Calculated properties

| Crystal | Symmetry | Case | Functional | Remark | Result |
|---|---|---|---|---|---|
| MoAl₅ | P6₃22, No. 182 | substitutional Mn impurity at the Mo site, 1/6 substitution | rVV10 | doubtful: it includes the strain energy of another functional's geometry | substitution energy 0.70 eV |
| Mg₃La₃Au₂In | P-62m, No. 189 | (10-10)-oriented surface, 6.5 Å slab | r2SCAN+SOC | - | DOS within ~0.2 eV of EF 0.976 states/eV per atom |
| In₃SbSe₂ | I4/mmm, No. 139 | - | r2SCAN+SOC | doubtful | DOS within ~0.4 eV of EF 0.275 states/eV per atom |
| SiAsS | - | neutral As vacancy defect in a sheet, supercell of 36 atoms | HSE12s | - | VBM depth below vacuum 5.32 eV |
| TlSe-type InGaSe2 | I4/mcm | Sn substituting for Ga, 1 in 8 | AM05 | doubtful: it includes the strain energy of another functional's geometry | substitution energy 1.18 eV |
| MnPt₃O₆ | Cmmm, No. 65 | neutral Pt vacancy defect (6-fold site), supercell of 30 atoms | HISS | not the ground state | calculated largest energy gap near the Fermi level 0.388 eV; calculated energy separation between the highest filled and lowest empty states 0.000 eV; cell spin magnetic moment 11 Bohr magnetons |
| SnPt2SSe5 | P3m1 | neutral Se vacancy (site 3 of 5), 36-atom cell | HISS+SOC | - | calculated largest energy gap near the Fermi level 0.819 eV; calculated energy separation between the highest filled and lowest empty states 0.819 eV |
| Ta2WSi2 | P4/mbm | - | MS1 | - | DOS within ~0.4 eV of EF 0.540 states/eV per atom |
| ScHf2Mn9 | C2/m | neutral O interstitial, 36-atom cell | r²SCAN | doubtful | DOS within ~0.4 eV of EF 0.835 states/eV per atom; spin polarisation near the Fermi level -36.10 %; cell spin magnetic moment 71.9 Bohr magnetons; maximum local spin moment 3.575 Bohr magnetons |
| YMnAu4 | P4/mmm | - | MACE-MPA-0 (machine-learned potential) | - | heat of formation -0.44 eV per atom |
| SnPo | F-43m, No. 216 | - | rVV10 | doubtful: it includes the strain energy of another functional's geometry | heat of formation 0.09 eV per atom |
| Hf₂PdNi₃Al₂ | P3m1, No. 156 | (11-20)-oriented surface, 10.2 Å slab | HSE | doubtful: it includes the strain energy of another functional's geometry | surface energy per unit area 2.14 J/m² |
| ScTi₂Ga₄ | I4/mmm, No. 139 | (101)-oriented surface, 16.6 Å slab | r²SCAN | - | average nearest-neighbor distance ⟨dNN⟩ 2.654 Å; vertical distance between the film's topmost and bottommost nuclei 14.90 Å; shortest interatomic contact 2.595 Å |
| Ti₃Ru₂Cu | P4/mmm, No. 123 | (101)-oriented surface, 8.7 Å slab | r2SCAN+SOC | - | calculated band gap Eg 0.00 eV |
| WN (tungsten mononitride) | Pm-3m, No. 221 | (110)-oriented surface, 12.5 Å slab | rMS-RPBEl | doubtful: it includes the strain energy of another functional's geometry | surface energy per unit area 3.41 J/m² |
| Rb2GeClI2Br | Immm | - | GGA-PBEsol | - | volume per atom 36.5 Å3/atom |
| Ir₅Co₉ | P3m1, No. 156 | - | MS-PBEl | - | DOS within ~0.4 eV of EF 1.022 states/eV per atom; spin polarisation near the Fermi level -14.73 %; maximum local spin moment 1.929 Bohr magnetons |
| Hf₂TiZrO₈ | I-4, No. 82 | - | PBEsol+U | - | volume per atom 10.8 Å3/atom |
| ZrTiN₂ | P4mm, No. 99 | substitutional Mo impurity at the Zr site (site 4 of 4), 25% Mo-doped | r²SCAN | - | unit cell dimension a 3.112 Å; length of lattice vector c 17.56 Å; average of the 6 shortest interatomic distances from the doping site 2.210 Å; lattice volume change on a per-atom basis -2.742 % |
| Ca₂Fe₂Ge₂N | C2/m, No. 12 | - | r²SCAN | - | unit cell dimension a 10.70 Å; cell parameter along the b axis 3.946 Å; length of lattice vector c 6.917 Å |
| Ti₄MoCo₃ | P4/mmm, No. 123 | (110)-oriented surface, 6.4 Å slab | GGA-PBEsol | - | surface energy per unit area 2.30 J/m² |
| La₃NiAl₅ | P31m, No. 157 | substitutional Sn impurity at the Al site (9-fold site), 1/15 substitution | r²SCAN | - | substitution energy -0.74 eV |
| KInSe | Cmcm, No. 63 | - | optB88-vdW | doubtful: it includes the strain energy of another functional's geometry | heat of formation -0.86 eV per atom |
| Mg₃GeSi₄N₈ | C2, No. 5 | neutral N vacancy defect (site 3 of 4), supercell of 32 atoms | HSE | - | calculated largest energy gap near the Fermi level 1.568 eV; calculated energy separation between the highest filled and lowest empty states 0.000 eV |
| alpha-lead(IV) oxide | Pbcn, No. 60 | substitutional P impurity at the O site, 1/16 substitution | GGA-PBEsol | - | calculated energy separation between the highest filled and lowest empty states 0.000 eV |
| M'-type lutetium tantalate | - | substitutional Hf impurity at the Lu site, 1/4 substitution | HSE | doubtful: it includes the strain energy of another functional's geometry | substitution energy 1.86 eV |
| SrRh2Ga2 | P4/nmm | (100) surface, 8.7 Å film | HLE17 | - | work function φ 3.98 eV |
| Zr₅Ga₃ | P6₃/mcm, No. 193 | substitutional vanadium impurity at the Zr site (8-fold site), 1/20 substitution | GGA-PBEsol | - | DOS within ~0.4 eV of EF 0.963 states/eV per atom |
| Ag₂PO₄ | Fddd, No. 70 | (001)-oriented surface, 14.8 Å slab | GGA-PBEsol | - | surface energy per unit area 0.76 J/m² |
| ilmenite-type magnesium metagermanate | - | substitutional W impurity at the Mg site, 1/8 substitution | r²SCAN | doubtful: the moment doesn't fit the electron count, so bands are partly filled on this k-mesh | reflectance (589 nm) 5.723 %; refractive index at 589 nm 1.624; extinction coefficient κ (λ = 589 nm) 0.072; refractive index at 193 nm 2.310; extinction coefficient κ (λ = 193 nm) 0.384 |
| Ti₃MnFe₂ | P4/mmm, No. 123 | - | r²SCAN | - | DOS within ~0.4 eV of EF 0.457 states/eV per atom; spin polarisation near the Fermi level -49.65 %; maximum local spin moment 1.475 Bohr magnetons |
| PtAgBi₂ | P-3m1, No. 164 | - | r²SCAN | - | volume per atom 24.5 Å3/atom |